Computed values

With r2SCAN, we obtain for AgMg₂WO₆ [#14] a volume of 11.3 Å³ per atom. Calculations on Ti₃Ni₂Ru [#123] with r2SCAN yield a volume of 13.8 Å³ per atom.